Calculated properties

hexagonal SrCuSb (space group P6_3/mmc, no. 194), point defect Sr_Sb^0, 24 atoms/cell; r2SCAN; mean radial displacement of the defect's first coordination shell (positive outward): 0.249 Å; max. displacement of host atoms: 0.249 Å
tetragonal ZrSiTe (space group P4/nmm, no. 129), ultrathin sheet, 1-layer; SevenNet-l3i5+D3(BJ) (machine-learned potential); cleavage energy: 0.89 J/m^2
monoclinic ScAl3N4 (space group Cm, no. 8), (010) facet, 4.8 Å thick; PBEsol; theoretical direct band gap: 2.011 eV
antifluorite Rb2S (space group Fm-3m, no. 225), (111) facet, 18.1 Å thick; PBE+D3 (remark: doubtful: it includes the strain energy of another functional's geometry); surface energy γ: 0.28 J/m^2
monoclinic Cd4Zn2TeS5 (space group C2, no. 5); PBEsol (remark: doubtful); reciprocal of the direction-averaged inverse hole effective mass: 0.289 m_0
WSTe (space group Pm); PBE+D3(BJ); unit cell dimension a: 5.894 Å; unit-cell parameter b: 3.309 Å; unit-cell parameter c: 13.13 Å; ρ: 8.908 g/cm3; average nearest-neighbor distance ⟨dNN⟩: 2.538 Å; cell angle beta (conventional cell): 90.29 °
Fe2Co, (010) slab, roughly 8 Å in thickness, corresponding to a {110} face of the cubic parent; r2SCAN; electron work function: 4.96 eV
TiO2, (110) film, about 10 Å thick, with S for the outermost O; PBEsol; net spin moment: 0.02 Bohr magnetons per atom
rock salt PbS, (001) facet, 18.0 Å thick; HSE06; theoretical direct band gap: 1.694 eV; vs lab value: bulk PbS (rocksalt, Fm-3m): smallest direct gap = 0.41 eV (300 K, direct)
rhombohedral AlBAsSb (space group R3m, no. 160); PBE; unit cell dimension a: 3.883 Å; unit-cell parameter c: 19.46 Å; ρ: 4.595 g/cm3; average nearest-neighbor distance ⟨dNN⟩: 2.250 Å; closest atom–atom distance: 2.104 Å
trigonal HfSiC2 (space group P3m1, no. 156); PBEsol; theoretical widest gap in the density of states around EF: 0.880 eV; theoretical energy separation between the highest filled and lowest empty states: 0.880 eV
Na2LiNi3O6 (space group P-1), (001) surface, 6.2 Å film; PBEsol; ionisation energy: 3.44 eV
HfSnS4 (space group P-3m1), N substituting for S (next to 3 Hf), 1 in 16; PBE+D3(BJ); unit cell dimension a: 3.618 Å; unit-cell parameter c: 11.31 Å; average distance from the dopant site to its 3 nearest neighbors: 2.061 Å; volume change per atom: -3.078 %
trigonal WMoSe3Te (space group P3m1, no. 156), point defect Ta_W, substituted fraction x = 1/4; r2SCAN+rVV10 (remark: doubtful: it includes the strain energy of another functional's geometry); substitution energy E_sub: -0.71 eV
orthorhombic In4Se3S (space group Pmn2_1, no. 31), ultrathin sheet, 1-layer; PBE+D3(BJ); cleavage energy: 0.29 J/m^2
rhombohedral ZnAl2S4 (space group R3m, no. 160), ultrathin sheet, 2-layer slab; PBE+D3(BJ) (remark: doubtful); electron work function: 3.04 eV